Si0.5Ge0.5(100), with OH on each dimer's Si and H on its Ge, on alternate sides of the row, band of the Ge-H stretch of GeH bonded to three Si (one mode per cell) at the reacting site after the step O-H* + MoO2Cl2 → O-MoO2Cl* + HCl, 1.2 nm² cell; r2SCAN+rVV10 (remark: one random arrangement of the alloy; the product may have lower forms); vibrational frequency in the harmonic approximation 2086 cm^-1; Morse-corrected vibrational frequency 2007 cm^-1; harmonic frequency with H replaced by D 1485 cm^-1